First-principles data

LDA predicts that BaCaZn(010) (C2/m) (d_slab = 6.7 Å) (remark: doubtful: it includes the strain energy of another functional's geometry) has a surface energy per unit area of 0.80 J/m^2.
optPBE-vdW gives a P-for-S substitution (PS) (site 1 of 7) in Ta2Sn2S7Se (P3m1) (1 of 28 replaced) a substitutional energy of 1.90 eV.
r²SCAN gives the (100) surface of TiNiGe2 (P4/nmm) (11.0 Å film) a theoretical band gap of 0.00 eV.
r²SCAN predicts that Cu2CdGeS4(100) (I-42m) (d_slab = 8.2 Å) has a nearest-neighbor distance averaged over all atoms of 2.239 Å, a slab thickness d between the centres of the outermost atoms of 8.281 Å and a separation of the closest pair of atoms of 2.144 Å.
r²SCAN gives a Ge-for-Ga substitution (GeGa) in Sc10Ga3As3 (P-62m) (1 of 6 replaced) a DOS near EF (about ±0.4 eV) of 0.629 states/eV per atom.
PBEsol gives InGa3Al2P6 (C2) an E_form of -0.42 eV atom⁻¹.
PBEsol predicts that a Zn-for-Au substitution (ZnAu) in BaMg2AuSi (I4mm) (1 of 5 replaced) has a DOS near EF (about ±0.4 eV) of 0.424 states/eV per atom.
SOGGA gives a neutral Y-on-Zn antisite in Y2CoZn (P4/mmm) (32-atom cell) a DOS near EF (about ±0.4 eV) of 0.818 states/eV per atom, a spin polarisation near the Fermi level of -10.18 %, a total spin moment ms of the cell of 4.483 μ_B and a largest atomic spin magnetic moment of 0.925 μ_B.
HSE06 gives a neutral Ni vacancy in Ir3NiB3 (R-3) (28-atom cell, from the pure elements) (remark: doubtful: it includes the strain energy of another functional's geometry) a formation enthalpy of 2.00 eV.
r²SCAN gives VPd (P4/nmm) (remark: doubtful) a ⟨vF⟩ of 2.903 10⁵ m/s.
v2-sregTM predicts that a neutral Pd vacancy (VPd) (site 3 of 5) in BaCaPd10 (Pmmm) (24-atom host supercell) has a DOS near EF (about ±0.4 eV) of 0.877 states/eV per atom.
r²SCAN gives MgRuGa2(010) (P21/c) (d_slab = 3.7 Å) a nearest-neighbor distance averaged over all atoms of 2.498 Å, a slab thickness d between the centres of the outermost atoms of 3.057 Å and a separation of the closest pair of atoms of 2.396 Å.
LDA predicts that a Mo-for-Ta substitution (MoTa) (next to 12 Co and 4 Ta) in Ta3NbCo8 (P-4m2) (1 of 6 replaced) (remark: doubtful: it includes the strain energy of another functional's geometry) has a substitutional energy of 0.78 eV.
PBEsol predicts that Sc5GeS5 (C2/m) has a DOS near EF (about ±0.4 eV) of 0.213 states/eV per atom, a modulus of rigidity (Hill average) of 57.37 GPa, a modulus of elasticity (Hill average) of 140.2 GPa, a Voigt-Reuss-Hill Poisson ratio ν_VRH of 0.222, a vL (polycrystal) of 6.661 km s⁻¹ and a polycrystalline transverse sound velocity of 3.981 km s⁻¹.
r²SCAN predicts that HfTa5Mo6 (Immm) has an atomic volume of 16.9 Å3/atom.
r²SCAN gives Ag5In (R32) an E_form of -0.04 eV atom⁻¹.